First-principles data

Formula, Space group, Functional, Result
CuFeO6Pb2Sr2, #30, r²SCAN+U, "MFP above which phonons contribute half of κL at 300 K from the Boltzmann transport equation with r²SCAN+U 14.0 nm; Γ_4ph/Γ_total of heat-carrying phonons at 300 K (r2SCAN+U, BTE) 12.3 %"
Hf3N4Sc, #221, "Eliashberg theory (on r²SCAN's linear response, with PBEsol's spin-orbit correction)", "ξ0 (clean limit, r2SCAN + any SOC correction) 160 nm; λ⟨ω²⟩ (r2SCAN, with any SOC correction) 1065 meV²; logarithmically averaged phonon energy ħω_log 28.7 meV"